Calculated properties

| formula | space group | case | functional | remark | E_surf [J m⁻²] |
|---|---|---|---|---|---|
| NiCuAl (11-20) | P3m1 | slab thickness = 8.0 Å | GGA-PBE | doubtful: it includes the strain energy of another functional's geometry | 1.56 |
| B2 NiAl | Pm-3m | (110) surface, 14.3 Å film | GGA-PBEsol | doubtful: it includes the strain energy of another functional's geometry | 1.87 |
| CoAuSe4 (010) | P21/c | slab thickness = 6.0 Å | r2SCAN meta-GGA | doubtful: it includes the strain energy of another functional's geometry | 0.37 |
| Heusler Ni2MnSn (110) | Fm-3m | slab thickness = 6.4 Å | MACE-MPA-0 (machine-learned potential) | - | 1.26 |
| cadmoselite (cadmium selenide) | - | (11-20) slab, slab thickness = 4.3 Å | PET-MAD-S 1.6+D3(BJ) (machine-learned potential) | - | 0.40 |
| InGa2P3 | Imm2 | (010) surface, 5.9 Å film | MACE-MPA-0 (machine-learned potential) | - | 0.67 |
| Ni3Sn3Bi (010) | Cm | slab thickness = 8.2 Å | r2SCAN meta-GGA | - | 0.98 |
| CaCd2As2 (11-20) | P-3m1 | slab thickness = 4.4 Å | GGA-PBEsol | - | 0.67 |